Computed values

## NaCl-type YSb
revPBE results
bulk elastic modulus: 57 GPa
lab value: bulk modulus 66 GPa (NaCl type)

## orthorhombic CeNiC₂ (space group Amm2, #38)
HSEsol, Reuss's bound, as under hydrostatic pressure results
bulk elastic modulus: 140 GPa